Computed values

Crystal	Symmetry	Theory	Energy relative to the Pnnm structure [meV/atom]
In1 S1	R-3m	r²SCAN+D3(BJ)	11.71